Calculated properties

## MoAu4 (C2/m), +2% equibiaxial strain in (010), other strain components zero
EAM (force field) results
E_strained − E_unstrained: 13.12 meV atom⁻¹
mean biaxial stress (tension positive): 5.832 GPa

## B2PAs (P3m1), +2.4% equibiaxial strain in (0001), other strain components zero
GFN1-xTB (tight binding) results
E_strained − E_unstrained: 18.02 meV atom⁻¹
mean biaxial stress (tension positive): 9.087 GPa

## FeCo2Ga3 (P4/mmm), biaxial ε_∥ = +3%, (001) plane
DFT (PBEsol) results
remark: doubtful
E_strained − E_unstrained: 17.96 meV atom⁻¹

## Y3ScPt4Ag4 (Cm), +3.6% axial strain along [100] at fixed cross-section
PET-MAD-S 1.6 (machine-learned potential) results
E_strained − E_unstrained: 11.16 meV atom⁻¹
uniaxial stress σ (positive in tension): 4.854 GPa

## RuIrNi4Al2C (P4/mmm), +2.4% uniaxial strain parallel to [110]
SevenNet-0 (machine-learned potential) results
E_strained − E_unstrained: 3.451 meV atom⁻¹
uniaxial stress σ (positive in tension): 3.816 GPa

## ordered MnRu2Sb0.25As0.75 (Pm-3m), -1.5% uniaxial strain parallel to [001]
PET-OMat-S (machine-learned potential) results
E_strained − E_unstrained: 1.789 meV atom⁻¹
uniaxial stress σ (positive in tension): -2.741 GPa

## HfTiGe2O8 (I-4), +1.6% biaxial strain in the (001) plane, other dimensions held
PET-MAD-S 1.6 (machine-learned potential) results
E_strained − E_unstrained: 9.551 meV atom⁻¹
mean biaxial stress (tension positive): 9.334 GPa

## Ga2Al6N6AsP (Cm), +3% uniaxial strain parallel to [100]
MACE-MPA-0 (machine-learned potential) results
E_strained − E_unstrained: 6.326 meV atom⁻¹
uniaxial stress σ (positive in tension): 5.233 GPa

## ordered Hg0.375Zn0.625S0.625Se0.375 (P3m1), +1% equibiaxial strain in (0001), other strain components zero
MACE-MPA-0 (machine-learned potential) results
E_strained − E_unstrained: 1.700 meV atom⁻¹
mean biaxial stress (tension positive): 1.114 GPa

## Hf3SiC (Cmcm), biaxial ε_∥ = -2.4%, (001) plane
PET-OMAD-S (machine-learned potential) results
E_strained − E_unstrained: 17.09 meV atom⁻¹
mean biaxial stress (tension positive): -7.445 GPa

## SrCu6F8 (R-3), biaxial ε_∥ = +2.25%, (0001) plane
DFT (r2SCAN) results
E_strained − E_unstrained: 2.459 meV atom⁻¹
mean biaxial stress (tension positive): 1.639 GPa

## TiNi5Cu2 (I4/mmm), +1.6% equibiaxial strain in (001), other strain components zero
DFT (PBEsol) results
E_strained − E_unstrained: 7.269 meV atom⁻¹
mean biaxial stress (tension positive): 6.375 GPa

## β-Zn2V2O7 (C2/m), shear strain of +5.4% between the [010] and [100] directions
DFT (r2SCAN) results
E_strained − E_unstrained: 2.183 meV atom⁻¹
shear stress τ: 1.194 GPa

## In6N4PAs (P3m1), +2% biaxial strain in the (0001) plane, other dimensions held
mBEEF results
remark: doubtful
E_strained − E_unstrained: 8.482 meV atom⁻¹

## MgCd2Hg2Te5 (I-4m2), -2% uniaxial strain along [001]
DFT (r2SCAN) results
E_strained − E_unstrained: 0.985 meV atom⁻¹
uniaxial stress σ (positive in tension): -0.419 GPa

## Ga4Al3N3As4 (Imm2), biaxial ε_∥ = +3%, (010) plane
DFT (PBEsol) results
E_strained − E_unstrained: 16.91 meV atom⁻¹
mean biaxial stress (tension positive): 5.297 GPa